First-principles data

| Compound | Space group | Functional | Result |
|---|---|---|---|
| VCr2GaB4 | Pmmm | r2SCAN | elastic Debye temperature 798.2 K |
| Mo3S3Se2Te | #8 | rev-vdW-DF2 | formation energy -0.78 eV per atom |